BaSr₃Ni₄Si₄ (I4mm) (+0.75% equibiaxial strain in (100)) was studied in hybrid DFT (HSE06), where its electronic density of states near the Fermi level (within about 0.4 eV) equals 0.519 states/eV per atom, its strain energy per atom equals 0.605 meV per atom and its avg. in-plane stress (+ = tension) equals 0.498 GPa.
Sr2MoWO6 (P-1) was studied in DFT (r2SCAN), where its electronic density of states near the Fermi level (within about 0.4 eV) equals 0.358 states/eV per atom and its highest phonon frequency at q = 0 for the cell used in the calculation equals 716.9 cm-1.
Within DFT-PBEsol, MoPdSe₄ (P2₁/c) is found to have an electronic density of states near the Fermi level (within about 0.4 eV) of 0.569 states/eV per atom, a polycrystalline shear modulus in the Voigt-Reuss-Hill approximation of 55.80 GPa, a Young's modulus (Voigt–Reuss–Hill average) of 144.4 GPa, a highest phonon frequency at q = 0 for the cell used in the calculation of 243.4 cm-1, a ν_H of 0.294 and a longitudinal sound velocity v_l (polycrystalline) of 5.033 km s⁻¹.
Cu₁₀AgAu (C2/m) was studied in optB86b-vdW, where its electronic density of states near the Fermi level (within about 0.4 eV) equals 0.301 states/eV per atom.
MgLaAuZn (Imm2) was studied in BEEF-vdW, where its electronic density of states near the Fermi level (within about 0.4 eV) equals 0.609 states/eV per atom.
TaPd₃ (R-3m) was studied in DFT (r2SCAN), where its electronic density of states near the Fermi level (within about 0.4 eV) equals 1.304 states/eV per atom and its highest phonon frequency at q = 0 for the cell used in the calculation equals 202.7 cm-1.
Within SG4, ZrRh₂Ga (Immm) is found to have an electronic density of states near the Fermi level (within about 0.4 eV) of 0.311 states/eV per atom.
SnHg₅Se₅Te (P3m1) was studied in TPSS, where its electronic density of states near the Fermi level (within about 0.4 eV) equals 0.334 states/eV per atom.
Within rVV10, CaAg3Ga2 (Cmmm) is found to have an electronic density of states near the Fermi level (within about 0.4 eV) of 0.369 states/eV per atom.
Sc3HfZr2Ni6 (C2/m) was studied in hybrid DFT (HSE06) (remark: doubtful: the cells may differ in a second way, such as a distortion that only some of them made, so their differences needn't come from the stated change), where its electronic density of states near the Fermi level (within about 0.4 eV) equals 0.536 states/eV per atom and its highest phonon frequency at q = 0 for the cell used in the calculation equals 244.0 cm-1.
Ba₃Sc₂ZrO₉ (P-3m1) was studied in hybrid DFT (HSE06), where its electronic density of states near the Fermi level (within about 0.4 eV) equals 0.591 states/eV per atom, its polycrystalline shear modulus in the Voigt-Reuss-Hill approximation equals 70.28 GPa, its Young's modulus (Voigt–Reuss–Hill average) equals 180.0 GPa, its elastic constant C11 equals 224.7 GPa, its elastic constant C12 equals 88.36 GPa and its elastic constant C13 equals 96.14 GPa.
MgZn₂SbAs (C2/m) was studied in AM05, where its electronic density of states near the Fermi level (within about 0.4 eV) equals 0.138 states/eV per atom.
Ta₂Co (I4/mcm) was studied in DFT (LDA), where its electronic density of states near the Fermi level (within about 0.4 eV) equals 0.941 states/eV per atom.
La₃GeSeS (C2) was studied in BEEF-vdW, where its electronic density of states near the Fermi level (within about 0.4 eV) equals 0.443 states/eV per atom and its mixing energy relative to La₃GeSe₂ and La₃GeS₂ in the Immm structure equals 4.474 meV per atom.
Hf₅Zr₃S₄ (Cm) was studied in DFT (LDA), where its electronic density of states near the Fermi level (within about 0.4 eV) equals 0.390 states/eV per atom.
TaNb6VSe4 (I4mm) was studied in optB88-vdW, where its electronic density of states near the Fermi level (within about 0.4 eV) equals 0.612 states/eV per atom.